DFT results

1. gas-phase dissociative electron attachment e⁻ + Hnacnac → nacnac⁻ + H, parent molecule: N,N'-dimethyl-2,4-pentanediimine (enamine), nacnac: the neutral radical of the N,N'-dimethyl-2,4-pentanediiminato ligand: PBE0-D3(BJ)//ωB97X-D3(BJ) (remark: not checked against measurements) thermochemical onset at 0 K 2.16 eV
2. the gas-phase ion-pair formation e⁻ + RhH(CO)3 → Rh(CO)3⁺ + H⁻ + e⁻: PBE0-D3(BJ)//ωB97X-D3(BJ) (remark: not checked against measurements) thermochemical onset at 0 K 9.84 eV
3. gas-phase ion-pair formation e⁻ + Si(CH2tBu)Cl3 → SiCl3⁻ + CH2tBu⁺ (rearranged) + e⁻: r2SCAN-D4//ωB97X-D3(BJ) (remark: not checked against measurements) thermochemical onset at 0 K 7.27 eV
4. gas-phase ion-pair formation e⁻ + GaCl(NMe2)2 → Ga(NMe2)2⁺ + Cl⁻ + e⁻: PBE0-D3(BJ)//ωB97X-D3(BJ) (remark: not checked against measurements) thermochemical onset at 0 K 7.20 eV
5. the gas-phase dissociative electron attachment e⁻ + Si(nPr)Cl → Si(nPr) + Cl⁻: r2SCAN-D4//ωB97X-D3(BJ) (remark: not checked against measurements) thermochemical onset at 0 K 0.92 eV
6. the gas-phase dissociative ionization e⁻ + MoO(NMe2)2 → MoO(NMe2) + NMe2⁺ + 2 e⁻: ωB97M-V//ωB97X-D3(BJ) (remark: not checked against measurements; a ground state's spin is unsure; the ion is taken intact, though it has a lower isomer) thermochemical onset at 0 K 12.11 eV
7. gas-phase dissociative ionization e⁻ + GeH(OMe)2 → Ge(OMe)2 + H⁺ + 2 e⁻: CCSD(T)//ωB97X-D3(BJ) (remark: not checked against measurements) thermochemical onset at 0 K 14.67 eV
8. gas-phase ion-pair dissociation e⁻ + InH2(NiPr2) → InH(NiPr2)⁺ + H⁻ + e⁻: PBE0-D3(BJ)//ωB97X-D3(BJ) (remark: not checked against measurements) thermochemical onset at 0 K 8.13 eV
9. gas-phase dissociative electron attachment e⁻ + Ga(SiMe3)Cl2 → Ga(SiMe3)Cl + Cl⁻: B2GP-PLYP-D3(BJ)//ωB97X-D3(BJ) (remark: not checked against measurements) thermochemical onset at 0 K 0.80 eV
10. gas-phase ion-pair dissociation e⁻ + Nb(SiH3)F4 → Nb(SiH3)F3⁺ + F⁻ + e⁻: r2SCAN-D4//ωB97X-D3(BJ) (remark: not checked against measurements; a ground state's spin is unsure) thermochemical onset at 0 K 9.85 eV
11. gas-phase ion-pair formation e⁻ + Rh(MeCp)(C2H4)2 → Rh(C2H4)2⁺ + MeCp⁻ + e⁻: ωB97M-V//ωB97X-D3(BJ) (remark: not checked against measurements; a ground state's spin is unsure) thermochemical onset at 0 K 8.67 eV
12. gas-phase ion-pair formation e⁻ + Nb(O)Me2 → NbMe2⁺ + O⁻ + e⁻: r2SCAN-D4//ωB97X-D3(BJ) (remark: not checked against measurements) thermochemical onset at 0 K 12.98 eV
13. gas-phase dissociative ionization e⁻ + WCp(CO)(NO) → WCp(CO)⁺ + NO + 2 e⁻: B2GP-PLYP-D3(BJ)//ωB97X-D3(BJ) (remark: not checked against measurements; a ground state's spin is unsure) thermochemical onset at 0 K 10.96 eV
14. dissociative electron ionisation of an isolated SeO2(OH)2 molecule giving neutral SeO(OH)2, O⁺ and 2 outgoing electrons: B2GP-PLYP-D3(BJ)//ωB97X-D3(BJ) (remark: not checked against measurements) thermochemical onset at 0 K 16.06 eV
15. the gas-phase dissociative ionization e⁻ + PH2Et → PH2⁺ + C2H5 + 2 e⁻: ωB97M-V//ωB97X-D3(BJ) (remark: not checked against measurements) thermochemical onset at 0 K 12.65 eV
16. gas-phase ion-pair formation e⁻ + AuMe(PMe3) → AuMe⁻ + PMe3⁺ + e⁻: r2SCAN-D4//ωB97X-D3(BJ) (remark: not checked against measurements) thermochemical onset at 0 K 8.93 eV
17. gas-phase dissociative electron attachment e⁻ + SiH3(OEt) → SiH2(OEt) + H⁻: CCSD(T)//ωB97X-D3(BJ) (remark: not checked against measurements) thermochemical onset at 0 K 3.22 eV
18. reaction RuHCl(g) + e⁻ → RuCl⁻(g) + H(g): ωB97M-V//ωB97X-D3(BJ) (remark: not checked against measurements; a ground state's spin is unsure) thermochemical onset at 0 K 1.01 eV
19. dissociative electron ionisation of an isolated BF(NH2) molecule giving neutral B(NH2), F⁺ and 2 outgoing electrons: r2SCAN-D4//ωB97X-D3(BJ) (remark: not checked against measurements) thermochemical onset at 0 K 23.46 eV
20. the gas-phase dissociative electron attachment e⁻ + PMe2(SMe) → PMe(SMe)⁻ + CH3: ωB97M-V//ωB97X-D3(BJ) (remark: not checked against measurements) thermochemical onset at 0 K 1.84 eV
21. gas-phase ion-pair dissociation e⁻ + TeHI → TeI⁺ + H⁻ + e⁻: PBE0-D3(BJ)//ωB97X-D3(BJ) (remark: not checked against measurements) thermochemical onset at 0 K 10.23 eV
22. electron-induced cleavage of a free TeO(OH)2 molecule into neutral TeO(OH), the OH⁺ fragment ion and 2 outgoing electrons: PBE0-D3(BJ)//ωB97X-D3(BJ) (remark: not checked against measurements) thermochemical onset at 0 K 16.01 eV
23. the gas-phase ion-pair formation e⁻ + WF4(NH2) → WF4⁺ + NH2⁻ + e⁻: ωB97M-V//ωB97X-D3(BJ) (remark: not checked against measurements) thermochemical onset at 0 K 11.95 eV
24. gas-phase dissociative electron attachment e⁻ + (SiMe2O)3 → C5H15O3Si3 (SMILES C[Si]1O[Si](C)(C)O[Si](C)(C)O1) + CH3⁻, parent molecule: hexamethylcyclotrisiloxane: ωB97M-V//ωB97X-D3(BJ) (remark: not checked against measurements) thermochemical onset at 0 K 4.12 eV
25. gas-phase ion-pair dissociation e⁻ + GaOF → GaF⁺ + O⁻ + e⁻: ωB97M-V//ωB97X-D3(BJ) (remark: not checked against measurements) thermochemical onset at 0 K 11.78 eV
26. the gas-phase dissociative ionization e⁻ + PtS2 → PtS + S⁺ + 2 e⁻: B2GP-PLYP-D3(BJ)//ωB97X-D3(BJ) (remark: not checked against measurements) thermochemical onset at 0 K 13.56 eV
27. gas-phase dissociative electron attachment e⁻ + SnH2Ph → SnH2 + Ph⁻: PBE0-D3(BJ)//ωB97X-D3(BJ) (remark: not checked against measurements) thermochemical onset at 0 K 1.25 eV
28. gas-phase ion-pair formation e⁻ + SiMe3(nPr) → SiMe3⁺ + nPr⁻ + e⁻: ωB97M-V//ωB97X-D3(BJ) (remark: not checked against measurements) thermochemical onset at 0 K 9.99 eV
29. the gas-phase dissociative ionization e⁻ + GeCl(NMe2)2 → Ge(NMe2)2⁺ + Cl + 2 e⁻: B2GP-PLYP-D3(BJ)//ωB97X-D3(BJ) (remark: not checked against measurements) thermochemical onset at 0 K 9.52 eV
30. the gas-phase dissociative ionization e⁻ + [InF3]2 → InF3⁺ + InF3 + 2 e⁻: PBE0-D3(BJ)//ωB97X-D3(BJ) (remark: not checked against measurements) thermochemical onset at 0 K 14.73 eV
31. gas-phase WF3⁺ production via e⁻ + WF3(NH2) → WF3⁺ + NH2 + 2e⁻: PBE0-D3(BJ)//ωB97X-D3(BJ) (remark: not checked against measurements; a ground state's spin is unsure) thermochemical onset at 0 K 12.07 eV
32. the gas-phase ion-pair formation e⁻ + HfF4(NHMe2) → HfF3(NHMe2)⁺ + F⁻ + e⁻: r2SCAN-D4//ωB97X-D3(BJ) (remark: not checked against measurements) thermochemical onset at 0 K 9.22 eV